First-principles data

crystal; symmetry; method; mean Bader charge (Zn) [e]; mean Bader charge (Al) [e]; mean Bader charge (As) [e]; mean Bader charge (Se) [e]
ZnAl4As4Se; R3m; r2SCAN; 0.75; 2.09; -2.00; -1.10